crystal	space group	system	functional	result
As₄F₆Ni₃O₆	I-43m	-	r2SCAN	magnetization M 0.10 μ_B/atom
WTaC2	P4/mmm	on the lattice of NbTaC2	revPBE	DOS within ~0.2 eV of EF 0.431 states/eV per atom; average electron speed at the Fermi level 7.831 10⁵ m/s